| formula | case | functional | remark | result |
|---|---|---|---|---|
| surface reaction AlH(CH3)2(a) → AlH(CH3)(a) + CH3(a) on Al-terminated RuAl(100) with Ru preadsorbed at 22.3 atoms nm⁻² | lateral cell area: 1.07 nm² | harmonic transition-state theory on r²SCAN+rVV10//rev-vdW-DF2 | the same calculation in rev-vdW-DF2 missed its lab check on clean surfaces' barriers; a bond is so stretched that an adsorbate may be little more than its pieces; the program warned about an electronic state; an adsorbed state may be short-lived; it may split as it lands; the barrier may be far too high, as the path may not begin at the reactant's lowest pose; the layer is metastable; may be too fast, as any rise to the separated fragments isn't counted; further bonds break past the saddle | log10 of the forward rate constant in s⁻¹ (200 °C) 9.1; log10 of the forward rate constant in s⁻¹ (300 °C) 9.7; log10 of the forward rate constant in s⁻¹ (400 °C) 10.2 |
| the reaction SiCl3CH3* → SiCl2CH3* + Cl* on Ir(111) | - | harmonic transition-state theory on RPBE//rev-vdW-DF2 | the reactant is unbound in this method, so this means little | log10 of the forward rate constant in s⁻¹ (200 °C) 3.0; log10 of the forward rate constant in s⁻¹ (300 °C) 4.5; log10 of the forward rate constant in s⁻¹ (400 °C) 5.6 |
| SiCl* + H* → HCl* + Si* on the silicon-terminated (110) surface of Mo3Si | - | harmonic transition-state theory on optB88-vdW//rev-vdW-DF2 | the same calculation in rev-vdW-DF2 missed its lab check on barriers; only an estimate, as no saddle converged | log10 of the forward rate constant in s⁻¹ (200 °C, per site at unit coverages) 2.7; log10 of the forward rate constant in s⁻¹ (300 °C, per site at unit coverages) 4.6; log10 of the forward rate constant in s⁻¹ (400 °C, per site at unit coverages) 6.0; log10 of the backward rate constant in s⁻¹ (300 °C, per site at unit coverages) 10.0 |
| surface reaction Ta(CO)2_ads → Ta(CO)_ads + CO_ads on TaSi2(10-12), Si termination | - | harmonic transition-state theory on r²SCAN+rVV10//rev-vdW-DF2 | the same calculation in rev-vdW-DF2 missed its lab check on barriers; the barrier may be too low, as DFT didn't follow the whole path | log10 of the forward rate constant in s⁻¹ (200 °C) 6.4; log10 of the forward rate constant in s⁻¹ (300 °C) 7.4; log10 of the forward rate constant in s⁻¹ (400 °C) 8.1 |
| CH3NC* + O* → CH2NC* + OH* step on the (0001) surface of Ru | - | harmonic transition-state theory on RPBE//rev-vdW-DF2 | - | log10 of the forward rate constant in s⁻¹ (200 °C, per site at unit coverages) -2.0; log10 of the forward rate constant in s⁻¹ (300 °C, per site at unit coverages) 0.5; log10 of the forward rate constant in s⁻¹ (400 °C, per site at unit coverages) 2.2; log10 of the backward rate constant in s⁻¹ (300 °C, per site at unit coverages) 6.9 |
| the reaction Ti(N(CH3)2)Cp(NH)* → Ti(N(CH3)2)CpN* + H* on N/Ti-terminated TiN(100) | - | harmonic transition-state theory on rev-vdW-DF2 | this method missed its lab check on barriers | log10 of the forward rate constant in s⁻¹ (200 °C) -2.3; log10 of the forward rate constant in s⁻¹ (300 °C) 0.3; log10 of the forward rate constant in s⁻¹ (400 °C) 2.2; log10 of the backward rate constant in s⁻¹ (300 °C, per site at unit coverages) 7.9 |
| CH3CH2CH3* → CH3CHCH3* + H* on the Mo/Si-terminated (110) surface of tetragonal MoSi2 | - | harmonic transition-state theory on optB88-vdW//rev-vdW-DF2 | the same calculation in rev-vdW-DF2 missed its lab check on barriers | log10 of the forward rate constant in s⁻¹ (200 °C) 2.0; log10 of the forward rate constant in s⁻¹ (300 °C) 3.7; log10 of the forward rate constant in s⁻¹ (400 °C) 4.9; log10 of the backward rate constant in s⁻¹ (300 °C, per site at unit coverages) 7.2; log10 of the reaction probability per collision from the gas (300 °C) -7.1 |
| the reaction CH3NH* → CH3N* + H* on Mo(111) | - | harmonic transition-state theory on RPBE//rev-vdW-DF2 | - | log10 of the forward rate constant in s⁻¹ (200 °C) 4.1; log10 of the forward rate constant in s⁻¹ (300 °C) 5.7; log10 of the forward rate constant in s⁻¹ (400 °C) 6.9; log10 of the backward rate constant in s⁻¹ (300 °C, per site at unit coverages) 3.9 |
| the reaction Al(C2H5)2(hfac)* → Al(C2H5)(hfac)* + C2H5* on Al-terminated θ-CuAl2(001) | hfac: hexafluoroacetylacetonate | harmonic transition-state theory on optB88-vdW//rev-vdW-DF2 | the same calculation in rev-vdW-DF2 missed its lab check on barriers; the barrier may be too low, as DFT didn't follow the whole path | log10 of the forward rate constant in s⁻¹ (200 °C) 7.4; log10 of the forward rate constant in s⁻¹ (300 °C) 8.3; log10 of the forward rate constant in s⁻¹ (400 °C) 9.0; log10 of the backward rate constant in s⁻¹ (300 °C, per site at unit coverages) 4.6; log10 of the reaction probability per collision from the gas (300 °C) 0.0 |
| reaction Ta(N(CH3)2)3(NH2)* → Ta(N(CH3)2)3* + NH2* on N-terminated ε-TaN(10-11) | - | harmonic transition-state theory on rev-vdW-DF2 | this method missed its lab check on barriers; a much lower path may exist | log10 of the forward rate constant in s⁻¹ (200 °C) 2.0; log10 of the forward rate constant in s⁻¹ (300 °C) 4.3; log10 of the forward rate constant in s⁻¹ (400 °C) 5.9; log10 of the backward rate constant in s⁻¹ (300 °C, per site at unit coverages) -2.4 |
| the reaction Al(Me-amd)(C2H5)* → Al(Me-amd)* + C2H5* on Al/Rh-terminated RhAl(110) | Me-amd: N,N'-dimethylacetamidinate | harmonic transition-state theory on rev-vdW-DF2 | this method missed its lab check on barriers | log10 of the forward rate constant in s⁻¹ (200 °C) 6.9; log10 of the forward rate constant in s⁻¹ (300 °C) 8.1; log10 of the forward rate constant in s⁻¹ (400 °C) 8.9; log10 of the backward rate constant in s⁻¹ (300 °C, per site at unit coverages) 7.2 |
| the reaction CH3NH2* → CH3NH* + H* on Cu(111) | - | harmonic transition-state theory on rev-vdW-DF2 | this method missed its lab check on barriers | log10 of the forward rate constant in s⁻¹ (200 °C) -1.8; log10 of the forward rate constant in s⁻¹ (300 °C) 0.8; log10 of the forward rate constant in s⁻¹ (400 °C) 2.6; log10 of the backward rate constant in s⁻¹ (300 °C, per site at unit coverages) 5.4; log10 of the reaction probability per collision from the gas (300 °C) -8.9 |
| SiFI2* dissociation to SiI2* and F* on C54-phase TiSi2(131) with mixed Si/Ti termination (indexed with a < b < c) | - | harmonic transition-state theory on optB88-vdW//rev-vdW-DF2 | the same calculation in rev-vdW-DF2 missed its lab check on barriers; the barrier may be far too high, as the path may not begin at the reactant's lowest pose; further bonds break past the saddle | log10 of the forward rate constant in s⁻¹ (200 °C) 7.6; log10 of the forward rate constant in s⁻¹ (300 °C) 8.4; log10 of the forward rate constant in s⁻¹ (400 °C) 9.1; log10 of the backward rate constant in s⁻¹ (300 °C, per site at unit coverages) 7.4 |
| Mo–O bond scission of MoO* to Mo* + O* over the Si termination of Mo5Si3(110) | - | harmonic transition-state theory on optB88-vdW//rev-vdW-DF2 | the same calculation in rev-vdW-DF2 missed its lab check on barriers; the saddle has no imaginary mode on a rigid slab | log10 of the forward rate constant in s⁻¹ (200 °C) 4.7; log10 of the forward rate constant in s⁻¹ (300 °C) 6.0; log10 of the forward rate constant in s⁻¹ (400 °C) 6.9; log10 of the backward rate constant in s⁻¹ (300 °C, per site at unit coverages) 8.6 |
| Ti(CH3)Cl(ads) → Ti(CH3)(ads) + Cl(ads) on Al-terminated Al3Ti(110) | - | harmonic transition-state theory on RPBE//rev-vdW-DF2 | the program warned about an electronic state | log10 of the forward rate constant in s⁻¹ (200 °C) 2.1; log10 of the forward rate constant in s⁻¹ (300 °C) 4.0; log10 of the forward rate constant in s⁻¹ (400 °C) 5.3; log10 of the backward rate constant in s⁻¹ (300 °C, per site at unit coverages) 10.8 |
| CHC* dissociation into CH* and C* on the Al/Co-terminated CoAl(110) surface | - | harmonic transition-state theory on RPBE//rev-vdW-DF2 | - | log10 of the forward rate constant in s⁻¹ (200 °C) -4.9; log10 of the forward rate constant in s⁻¹ (300 °C) -1.8; log10 of the forward rate constant in s⁻¹ (400 °C) 0.3; log10 of the backward rate constant in s⁻¹ (300 °C, per site at unit coverages) -1.4 |
| Si3H8* → SiH3SiH2SiH2* + H* on the Sc/Si-terminated ScSi(010) surface (lattice constants c < a < b) | - | harmonic transition-state theory on r²SCAN+rVV10//rev-vdW-DF2 | the same calculation in rev-vdW-DF2 missed its lab check on barriers; it probably has a faster way to split | log10 of the forward rate constant in s⁻¹ (200 °C) 12.3; log10 of the forward rate constant in s⁻¹ (300 °C) 12.5; log10 of the forward rate constant in s⁻¹ (400 °C) 12.7; log10 of the reaction probability per collision from the gas (300 °C) 0.0 |
| BH* + * → B* + H* on Rh(111), with * a surface site | - | harmonic transition-state theory on rev-vdW-DF2 | this method missed its lab check on barriers | log10 of the forward rate constant in s⁻¹ (200 °C) 8.3; log10 of the forward rate constant in s⁻¹ (300 °C) 9.2; log10 of the forward rate constant in s⁻¹ (400 °C) 9.7; log10 of the backward rate constant in s⁻¹ (300 °C, per site at unit coverages) 10.4 |
| surface reaction SiH2N(CH3)2_ads → N(CH3)2_ads + SiH2_ads on NbSi2(10-12), Si termination | - | harmonic transition-state theory on rev-vdW-DF2 | this method missed its lab check on barriers; the barrier may be too low, as DFT didn't follow the whole path | log10 of the forward rate constant in s⁻¹ (200 °C) 9.2; log10 of the forward rate constant in s⁻¹ (300 °C) 9.9; log10 of the forward rate constant in s⁻¹ (400 °C) 10.3; log10 of the backward rate constant in s⁻¹ (300 °C, per site at unit coverages) 7.8 |
| CH3CH(CH3)NCHCNC(CH2)CH2* + O* → CH3CH(CH2)NCHCNC(CH2)CH2* + OH* step on the (111) surface of Ni | - | harmonic transition-state theory on r²SCAN+rVV10//rev-vdW-DF2 | the same calculation in rev-vdW-DF2 missed its lab check on barriers; its magnetic state may differ from rev-vdW-DF2's | log10 of the forward rate constant in s⁻¹ (200 °C, per site at unit coverages) 0.8; log10 of the forward rate constant in s⁻¹ (300 °C, per site at unit coverages) 2.8; log10 of the forward rate constant in s⁻¹ (400 °C, per site at unit coverages) 4.3; log10 of the backward rate constant in s⁻¹ (300 °C, per site at unit coverages) 3.0 |
| reaction CH2N* → HCN* + H* on Si-terminated ZrSi2(021) (axes c < a < b) | - | harmonic transition-state theory on RPBE//rev-vdW-DF2 | - | log10 of the forward rate constant in s⁻¹ (200 °C) 0.8; log10 of the forward rate constant in s⁻¹ (300 °C) 2.9; log10 of the forward rate constant in s⁻¹ (400 °C) 4.4; log10 of the backward rate constant in s⁻¹ (300 °C, per site at unit coverages) 4.8 |
| decomposition of adsorbed SiCl3N(C(CH3)(NCH(CH3)2))(CH(CH3)2) to adsorbed N,N'-diisopropylacetamidinate and adsorbed SiCl3 on the silicon-terminated (111) surface of NiSi2 | iPr-amd: N,N'-diisopropylacetamidinate | harmonic transition-state theory on r²SCAN+rVV10//rev-vdW-DF2 | the same calculation in rev-vdW-DF2 missed its lab check on barriers; a lower, chelated state may have been missed; the saddle is mainly another motion than the bond's breaking | log10 of the forward rate constant in s⁻¹ (200 °C) 2.8; log10 of the forward rate constant in s⁻¹ (300 °C) 4.2; log10 of the forward rate constant in s⁻¹ (400 °C) 5.2 |
| the reaction Ni(cyclo[CCHCHCHCH])(NO)* → Ni(NO)* + cyclo[CCHCHCHCH]* on Ni/Si-terminated NiSi(111) | - | harmonic transition-state theory on rev-vdW-DF2 | this method missed its lab check on barriers | log10 of the forward rate constant in s⁻¹ (200 °C) 1.2; log10 of the forward rate constant in s⁻¹ (300 °C) 3.5; log10 of the forward rate constant in s⁻¹ (400 °C) 5.1; log10 of the backward rate constant in s⁻¹ (300 °C, per site at unit coverages) 1.6 |
| bond-breaking step that turns adsorbed SiClI3 into adsorbed SiI3 plus chlorine adatom on Co/Si-terminated CoSi(100) | - | harmonic transition-state theory on rev-vdW-DF2 | this method missed its lab check on barriers; an adsorbate has partly split | log10 of the forward rate constant in s⁻¹ (200 °C) 1.0; log10 of the forward rate constant in s⁻¹ (300 °C) 3.0; log10 of the forward rate constant in s⁻¹ (400 °C) 4.5 |